Simulation summary

| Formula | Symmetry | Theory | Remark | Highest zone-center phonon frequency [cm⁻¹] |
|---|---|---|---|---|
| TiPdCoGa | F-43m | MACE-MPA-0 (machine-learned potential) | without LO-TO splitting | 207 |